Calculated properties

With HSE, we obtain for a neutral Sb-on-P antisite (site 1 of 2) in Ga6P2AsSb3 (P3m1) (36-atom cell) a calculated ε(lowest unoccupied) − ε(highest occupied) of 0.194 eV.
Calculations on the V_In^{0} defect (site 1 of 6) in In6NPAs4 (Pm, #6) (24-atom host supercell) with HSE (remark: doubtful: the moment doesn't fit the electron count, so bands are partly filled on this k-mesh) yield a calculated ε(lowest unoccupied) − ε(highest occupied) of 0.000 eV, a total magnetic moment per cell of 0.752 μ_B and a largest local magnetic moment (spin contribution) of 0.276 μ_B.
Calculations on the Cl_i^{0} defect in Ti2Cl3Br3 (P-62m, #189) (24-atom host supercell) with HSE06+D3(BJ) yield a calculated ε(lowest unoccupied) − ε(highest occupied) of 0.000 eV.
With HSE, we obtain for Bi substituting for Se in Hg2Zn2S3Se (Cm) (1 in 4) a calculated ε(lowest unoccupied) − ε(highest occupied) of 0.000 eV.
Calculations on the N_P^{0} defect (site 2 of 3) in In6NP3As2 (Cm, #8) (36-atom host supercell) with LDA yield a calculated ε(lowest unoccupied) − ε(highest occupied) of 0.000 eV.
With HSE, we obtain for Sn5Ge3Si4 (P1, #1) a calculated ε(lowest unoccupied) − ε(highest occupied) of 0.186 eV.
With GGA-PBEsol, we obtain for In6AlAs2Sb5 (Cm, #8) a calculated ε(lowest unoccupied) − ε(highest occupied) of 0.000 eV.
With r²SCAN+D3(BJ), we obtain for GaAlPSb (P3m1) a calculated ε(lowest unoccupied) − ε(highest occupied) of 0.000 eV.
Calculations on the Al_Sn defect in TiSnS4 (P222_1, #17) (1-in-4 replacement) with DD-RSH-CAM yield a calculated ε(lowest unoccupied) − ε(highest occupied) of 1.692 eV, a total magnetic moment per cell of 1 μ_B and a largest local magnetic moment (spin contribution) of 0.321 μ_B.
Calculations on the Co_V defect (site 1 of 3) in pentavanadium octasulfide (V5S8) (C2/m, #12) (1-in-10 replacement) with r²SCAN+rVV10 yield a calculated ε(lowest unoccupied) − ε(highest occupied) of 0.000 eV.
Calculations on a neutral Al vacancy in Ga3AlAsSb3 (P1) (32-atom cell) with BEEF-vdW yield a calculated ε(lowest unoccupied) − ε(highest occupied) of 0.000 eV.
Calculations on the Sc_Hf defect in a sheet of HfZrS2Te2 (1-in-6 replacement) with HSE yield a calculated ε(lowest unoccupied) − ε(highest occupied) of 0.000 eV.